Calculated properties

With SevenNet-l3i5 (machine-learned potential), we obtain for triclinic AlPO3Se (space group P1, no. 1) an incompressibility of 23 GPa.

Calculations on ZrPd4Pt4 (space group Cm) with PBEsol yield an incompressibility of 232 GPa.

Calculations on tetragonal Ti8Mo2NiPd (space group I4/mmm, no. 139) with EAM (force field) (remark: doubtful: the cell is unstable against strain in DFT) yield an incompressibility of 138 GPa.

With MACE-MPA-0 (machine-learned potential), we obtain for cubic YAg5 (space group F-43m, no. 216) an incompressibility of 81 GPa.

With PBEsol, we obtain for tetragonal BaHgBiH (space group P4/nmm, no. 129) an incompressibility of 38 GPa.

Calculations on tetragonal TiCuAl3 (space group I4mm, no. 107) with PBEsol yield an incompressibility of 113 GPa.

Calculations on tetragonal TaRhNi2 (space group P4/mmm, no. 123) with PET-OMAD-S (machine-learned potential) yield an incompressibility of 230 GPa.

With HSE06+D3(BJ), we obtain for trigonal HfNb2Te6 (space group P-31m, no. 162) an incompressibility of 53 GPa.

With PBEsol, we obtain for MoSiGe (space group P3212) an incompressibility of 200 GPa.

Calculations on cubic Ti5Rh3 (space group Im-3m, no. 229) with PBEsol yield an incompressibility of 186 GPa.

Calculations on Ga5AlAs6 (space group C222) with PET-OMat-S (machine-learned potential) yield an incompressibility of 60 GPa.

With rVV10, we obtain for rhombohedral InGaS2 (space group R3m, no. 160) an incompressibility of 33 GPa.

With SevenNet-0 (machine-learned potential), we obtain for triclinic Ta2NbRu3Ni3Cu3 (space group P-1, no. 2) (remark: doubtful: it relaxed to a cell whose proportions differ from the given one's by over 8%) an incompressibility of 187 GPa.

With PBEsol, we obtain for BaPdSbO6 (space group P312) an incompressibility of 93 GPa.

With r²SCAN, we obtain for Cu2HgSiS4 (space group I-42m) an incompressibility of 81 GPa.

In the lab, SrSe (Fm-3m) shows a bulk modulus of 45 GPa. Calculations on hexagonal strontium selenide (space group P63/mmc, no. 194) with PBEsol yield an incompressibility of 44 GPa.

Calculations on tetragonal SrMnRhP2 (space group I-4m2, no. 119) with r²SCAN yield an incompressibility of 92 GPa.

Calculations on Na5BrI4 (space group I4/mmm) with PBEsol yield an incompressibility of 18 GPa.

Calculations on rhombohedral KSbTe2 (space group R-3m, no. 166) with PET-OMAD-S+D3(BJ) (machine-learned potential) yield an incompressibility of 34 GPa.

With PBEsol, we obtain for orthorhombic MgSbAs (space group Pna21, no. 33) an incompressibility of 38 GPa.

With PET-OMat-S (machine-learned potential), we obtain for cubic TiIrZnAl (space group F-43m, no. 216) an incompressibility of 166 GPa.

With PBEsol, we obtain for Sc2GeTe (space group P63/mmc) an incompressibility of 75 GPa.

Calculations on tetragonal VRuCo2 (space group P4/mmm, no. 123) with PBEsol yield an incompressibility of 286 GPa.

With PET-MAD-S 1.6 (machine-learned potential), we obtain for Ir2CuAl (space group P4mm) an incompressibility of 225 GPa.